Calculations on C15b ZrNi₅ with PET-OMat-S (machine-learned potential) yield an average volume per atom of 12.4 A^3/atom.